Relaxed structures from a DFT study of the gas-phase ligand exchange MoO2F2 + SiH(CH3)3 → MoH(O)2F + SiF(CH3)3

They can include metastable forms and fragments. Learned potentials proposed many of the starting structures.

The products' complex (3 C, 2 F, 10 H, 1 Mo, 2 O and 1 Si atoms, singlet), relaxed in ωB97X-D3(BJ):
19
pbc="F F F"
Mo 1.271 -0.988 2.45
F -0.49 -0.633 2.936
F 0.486 0.694 0.873
O 1.943 -1.815 3.725
O 1.49 -1.943 1.1
C -1.1 2.036 -0.982
H -1.639 1.961 -1.94
H -0.353 2.839 -1.075
H -1.825 2.326 -0.205
Si -0.293 0.417 -0.569
H 2.443 0.244 2.36
C -1.521 -0.932 -0.248
H -2.184 -0.671 0.591
H -2.145 -1.09 -1.142
H -1.017 -1.881 -0.012
C 1.029 -0.064 -1.773
H 0.589 -0.256 -2.766
H 1.54 -0.979 -1.439
H 1.778 0.736 -1.883

The reactants' complex (3 C, 2 F, 10 H, 1 Mo, 2 O and 1 Si atoms, singlet), relaxed in ωB97X-D3(BJ):
19
pbc="F F F"
Mo 2.233 1.548 0.961
F 1.364 1.832 2.569
F 1.414 2.068 -0.622
O 3.561 2.538 1.053
O 2.843 0.008 0.857
C -1.433 -1.675 0.909
H -2.047 -2.302 0.242
H -2.095 -1.248 1.679
H -0.703 -2.33 1.41
Si -0.574 -0.336 -0.065
H 0.204 0.454 0.955
C 0.604 -1.055 -1.317
H 1.356 -1.697 -0.835
H 0.043 -1.668 -2.042
H 1.129 -0.266 -1.876
C -1.784 0.848 -0.844
H -2.41 0.324 -1.585
H -1.255 1.664 -1.36
H -2.452 1.291 -0.089
